First-principles data

Calculations on Sc3MoO6 [Ia-3] with hybrid DFT (HSE06) yield a largest atomic magnetic moment of 1.71 μ_B, a magnetization of 0.00 T and a magnetic energy difference ΔE = E_other − EFM (lowest-energy other order) of -9 meV per magnetic atom.
Calculations on MgCrO4 [Cmcm] with HSE06 with spin-orbit coupling yield a computed energy band gap of 3.78 eV.